Simulation summary

crystal, symmetry, case, method, remark, result
zinc-blende AlAs, F-43m, "Hf on Al's site, charge +1", PBEsol, -, on-site IFC of Hf (isotropic) 13.6 eV/Å²
Σ19 (331)[1-10] symmetric tilt grain boundary in rock-salt HfN, -, -, PBEsol + Landauer transport, the same calculation in r2SCAN missed its lab check on pure metals' clean boundaries, "resistance-area product 1.21 fΩ m²; average probability of electron reflection 58.5 %; area-normalised Landauer conductance, G/A 0.4839 ×10¹⁵ S/m²"
clean m-ZrO2(-111), -, "surface O atom (bonded to H and 2 Zr; 0.1 Å above the adsorbate-free surface's top heavy atom) beside reacted HCl (split into Cl (on Zr) and H (on O)), adsorbate coverage of 0.75 per nm²", r2SCAN on r2SCAN+rVV10 geometries, other products may be lower, "ground-state partial charge on O from Bader analysis -1.31 e; final-state partial charge on O from Bader analysis, including the charge of the core hole -0.84 e"
pair of Ga2S3 monolayers isostructural with α-In2Se3 and stacked fourfold side to fourfold side as AcBbA (lower) and BcCaB (upper), -, "site letters run upward through the stack, cations lowercase and anions uppercase", rev-vdW-DF2, not checked against measurements, electrostatic potential of the top vacuum region relative to the bottom one -12.3 mV; rigid-layer shear (C) mode frequency 15.4 cm-1; wavenumber of the rigid-layer breathing mode 28.7 cm-1; average electrostatic potential at the top-layer atoms relative to the bottom-layer atoms -13.0 mV
"near-interface Si dangling-bond defect (two Ge neighbors, one O neighbor) in HfO2/SiO2/strained Si0.75Ge0.25(001) (lattice-matched in plane to Si)", -, 0.4 Å inside Si0.75Ge0.25 from its lower (001) interface with SiO2 (interface 4), HSE06, one site in one model; this method failed its lab check on Si and SiC, "E_t − E_v (0/-1), Si0.75Ge0.25 0.70 eV"
bare (100)-oriented silicon surface with asymmetric dimers in a primitive (2×2) pattern, -, "Ge atom (in Cl2Ge; bonded to 2 Cl, and to Si of the surface) of reacted GeCl4 (split into Cl2Ge (on Si) and 2 × Cl (on Si)), adsorbate coverage of 0.85 per nm²", PBEsol ΔSCF on r2SCAN+rVV10 geometries, "its lab check passed, but had no case like this; a 3p hole stands in for the 3d one; other products may be lower; less sure, as electrons probably drifted into a level that the hole pulls down", "Ge 3d5/2 BE (vs. E_vac of the adsorbate-free surface, one-point calibration to experiment) 35.64 eV"
Cu substitution for Al at the (112)[1-10] symmetric tilt GB in CuAl2 (θ phase), -, 1 antisite/0.83 nm², RPBE, not checked against measurements; the fracture surfaces are metastable, "ΔW_sep per antisite atom (Rice-Wang, negative for embrittlement), antisite atom at its as-cleaved position 0.36 eV"
clean tungsten (110) surface, -, "reaction MoCl5 → MoCl4* + Cl*, lateral cell area: 1.13 nm²", RPBE//r2SCAN+rVV10, not checked against measurements, "ΔE, separated reactants → adsorbed products -4.21 eV"
one hydrogen atom at an oxygen vacancy site in amorphous InGaZnO4 with a low density of 5.24 g/cm³, -, "N = 3 sites, environment 2 In + 2 Zn, mean", HSE06, a learned potential made the glass; not checked against measurements, "reaction energy per H for filling the vacancy from H2 gas (negative = favorable), charge state 0 when empty and +1 when filled, Fermi level at the CBM -0.07 eV; reaction energy per H for filling the vacancy from H2 gas (negative = favorable), charge state +2 when empty and +1 when filled, Fermi level at the CBM -0.74 eV"
w-AlN:B with B at 8.33% of cation sites, -, "(0001) film, +2% biaxial strain, one Al44B4N48 SQS", r2SCAN+rVV10, not checked against measurements, a-axis lattice parameter 3.122 Å; cell parameter c 4.848 Å
a Si dangling bond (backed by two O and one Si) near the interface of SiO2 on Si0.75Ge0.25(110) strained to Si, -, "1.4 Å into the amorphous SiO2 from interface 1, total charge 0, reaction: Si-H + HF → Si-F + H2", HISS, one path at one site in one model; not checked against measurements, initial-state energy E_IS referenced to the isolated neutral passivated dangling bond and HF(g) -0.26 eV; saddle-point energy measured from the neutral passivated site and a gas-phase HF molecule at infinite separation 1.40 eV; reaction energy from isolated reactants to isolated products -1.37 eV
gas-phase ion-pair formation e⁻ + InMeBr → InMe⁺ + Br⁻ + e⁻, -, -, ωB97M-V//ωB97X-D3(BJ), not checked against measurements, "E_th (thermochemical, 0 K) 6.37 eV"
amorphous SiO2 with 4.1×10¹⁴ OH/cm², -, "reaction O-H* + Ru(EtCp)2 → O-Ru(EtCp)* + EtCpH (Ru(EtCp)2 = bis(ethylcyclopentadienyl)ruthenium) at a full inhibitor layer of tris(dimethylamino)(methyl)silane (bound by SiMe(NMe2)3 + H* → SiC5H15N2* + C2H7N; 1.4 per nm²), less one molecule per cell,, lateral cell area: 1.45 nm²", r2SCAN+rVV10, not checked against measurements; one patch of a glass that a learned potential made; the slab has a lower form, "transition-state energy referenced to the reactants at infinite separation 0.94 eV; reaction barrier from the adsorbed state 2.10 eV; ΔE, separated reactants → adsorbed products -0.30 eV; reaction energy to the fully separated products, referenced to the separated reactants 1.64 eV"
gas-phase dissociative electron attachment e⁻ + Si(tBu)Cl2 → Si(tBu)Cl + Cl⁻, -, -, r2SCAN-D4//ωB97X-D3(BJ), not checked against measurements, "E_th (thermochemical, 0 K) 0.19 eV"
clean ruthenium (0001) surface, -, "reaction [CH3O3S]* + Ru(EtCp)2 → EtCp* + [CH3O3S]Ru(EtCp)* (Ru(EtCp)2 = bis(ethylcyclopentadienyl)ruthenium) at a full inhibitor layer of methanesulfonic acid (bound by MeSO3H → CH3SO3* + ½ H2; 5.7 per nm²), at a gas pressure of 10 Pa, in a 1.57 nm² simulation cell", transition-state theory on optB88-vdW//r2SCAN+rVV10, "not checked against measurements; a surface atom is drawn up, over an unknown barrier; an inhibitor lifts off the surface, over an unknown barrier; from a constrained structure, not a true saddle; includes a rearrangement of the surface; its electronic state is in doubt; the final products' energy is unknown; with estimated vibrations", "log10 of the net rate per site in s⁻¹ at 150 °C, ignoring competing reactions -72.4; log10 of the net rate per site in s⁻¹ at 250 °C, ignoring competing reactions -58.9; log10 of the net rate per site in s⁻¹ at 350 °C, ignoring competing reactions -49.6"
the aqueous cleavage of the Al-O bond of AlF2(H2O)-OAl(OH)2(H2O) (a cluster model of Al2O3) by acid hydrolysis with H3O⁺, -, "3 further explicit waters, etchant at 1 mol/L, hydrolysis", ωB97M-V/SMD//B3LYP-D4, "this method missed its lab check; the change with temperature is unreliable; the metal has fewer neighbors than in many solids, so may react far more easily than its film; the metal may hold too few waters; ωB97M-V's barriers on metals are below measured ones; forms with a further bridge, which can be much lower, were left out", Gibbs energy of activation at 80 °C taken as the largest increase from the reactants or any preceding minimum 54.3 kJ/mol; log10 of the reaction rate per bond in 1/s from the Eyring equation at 80 °C with 1 M etchant 4.8; Gibbs energy of activation at 160 °C taken as the largest increase from the reactants or any preceding minimum 56.4 kJ/mol; log10 of the reaction rate per bond in 1/s from the Eyring equation at 160 °C with 1 M etchant 6.2